Simulation summary

[DFT-r2SCAN] Σ33 (225)[1-10] symmetric tilt grain boundary in fcc Cu (remark: may include another fault beside the boundary; a lower structure may exist; may depend on the cell's size): minimum Cu-Cu internuclear distance = 2.37 angstrom